First-principles data

HISS gives an S vacancy with added 2 F near the interface of amorphous SiO2 on monolayer MoS2 (1.5 Å into the monolayer MoS2 from interface 1) (remark: one site in one model; one charge is only metastable; a nearby site is lower; a lower state of another sort isn't counted; the same calculation in HSE06 missed its lab check) a trap energy above the valence band of 1L MoS2, +1/0 transition of -0.08 eV.
HSE06+D3(BJ) gives an S vacancy near the interface of h-BN on monolayer MoS2 (1.5 Å into the monolayer MoS2 from interface 2, at a site bonded to 3 Mo) (remark: one site in one model; one charge is only metastable; not converged with the cell's size; a broken-symmetry spin state; this method missed its lab check) a trap energy above the valence band of 1L MoS2, -1/-2 transition of 2.20 eV, a transition level below conduction band of monolayer MoS2 (-1/-2) of -0.08 eV, a transition level above valence band of h-BN (-1/-2) of 2.60 eV and a transition level below conduction band of h-BN (-1/-2) of 2.92 eV.
HSE06+D3(BJ) gives an O dangling bond (backed by two Al) near the interface of amorphous Al2O3 on monolayer MoS2 (1.2 Å into the amorphous Al2O3 from interface 1) (remark: one site in one model; the defect moves or rebonds away from this site; includes a wider rearrangement of the stack; not converged with the cell's size; its depth differs with its charge; this method missed its lab check) a trap energy above the valence band of 1L MoS2, +1/-1 transition of 0.77 eV, a transition level below conduction band of monolayer MoS2 (+1/-1) of 1.35 eV, an E(+1/-1) − EV, with EV of amorphous Al2O3 of 1.36 eV and a trap level (+1/-1) below EC of a-Al2O3 of 4.08 eV.
r²SCAN+rVV10 gives interstitial H near the interface of amorphous HfO2 on monolayer MoS2 (4.3 Å into the amorphous HfO2 from interface 1, bonded to 1 Hf + 1 O at charge +1, bonded to 2 Hf at charge -1) (remark: one site in one model; one charge is only metastable; the same calculation in HSE06 missed its lab check) a trap energy above the valence band of 1L MoS2, +1/0 transition of 4.16 eV.